Simulation summary

* Na3PtSc3O8 in R-3m: r2SCAN platinum 5d occupation number per atom 7.7, occupied Pt 5d band centre relative to the VBM -3.45 eV, scandium 3d occupation number per atom 1.2, occupied Sc 3d band centre relative to the VBM -3.12 eV, oxygen 2p occupation number per atom 5.0, occupied O 2p band centre relative to the VBM -2.68 eV
* La3CuZn2 in P4/mmm: r2SCAN lightness in the CIE L*a*b* color space 82, CIELAB a* -3, CIELAB yellow-blue coordinate b* 0.00, metric chroma C*ab 3